First-principles data

Calculations on Tl2Sr4O7 in Cmcm with DFT-r2SCAN yield a density of 6.90 g/cm³, an energy above competing phases of 50 meV/atom and a cohesive energy of 4.53 eV/atom.

With DFT-r2SCAN, we obtain for Sc3B3NH in R-3m a density of 3.74 g/cm³, an energy above competing phases of 20 meV/atom, a cohesive energy of 5.88 eV/atom and a states at Fermi level of 0.27 per eV per atom.

Calculations on B-type gadolinium sesquioxide with r²SCAN+rVV10 yield a density of 8.41 g/cm³, an energy above competing phases of 8 meV/atom and a cohesive energy of 7.18 eV/atom. Measurements on it find a density of 8.298 g/cm³ (monoclinic).

With DFT-PBEsol, we obtain for Zr5Al4 in P6_3/mcm a density of 5.38 g/cm³, an energy above competing phases of 52 meV/atom and a states at Fermi level of 0.73 per eV per atom.

With DFT-r2SCAN, we obtain for Sc2CuAl3 in R-3m a density of 3.81 g/cm³, an energy above competing phases of -7 meV/atom, a cohesive energy of 4.31 eV/atom and a states at Fermi level of 0.66 per eV per atom.

Calculations on Sr4Ta2S9 in P321 with DFT-r2SCAN yield a density of 4.43 g/cm³ and a cohesive energy of 5.14 eV/atom.

Calculations on LiBaSrBiSe in P6_3mc with DFT-r2SCAN yield a density of 5.34 g/cm³, an energy above competing phases of 34 meV/atom and a cohesive energy of 3.58 eV/atom.

With DFT-r2SCAN, we obtain for CsSc6Se8 in P2/m a density of 4.34 g/cm³, an energy above competing phases of 20 meV/atom, a cohesive energy of 4.90 eV/atom and a states at Fermi level of 0.32 per eV per atom.